Computed values

## alpha-AlF3 [#167]
r2SCAN meta-GGA results
density ρ: 3.245 g cm⁻³
average nearest-neighbour interatomic distance: 1.802 Å
cell parameter a: 4.883 Å
lattice constant c: 12.48 Å
Al–neighbour distance averaged over the 6 closest atoms: 1.802 Å
lab value: density 3.1 g/cm³ (trigonal), a = 4.93 Å

## LaCu4In [#216]
r2SCAN meta-GGA results
density ρ: 8.458 g cm⁻³
average nearest-neighbour interatomic distance: 2.730 Å
cell parameter a: 7.361 Å
⟨d⟩ from the La site to its 16 NNs: 3.088 Å